Calculated properties

According to r²SCAN, BiGaSnO5 (space group C2/c, no. 15) has an E above hull of 61 meV/atom, an E_coh of 4.54 eV/atom, a mass density of 7.44 g/cm³ and a formation energy with SOC of -1.647 eV/atom.
According to r²SCAN+rVV10, Hg4CdAs2I4 (space group P2_1, no. 4) has a VB1–VB2 splitting of 0.00 eV.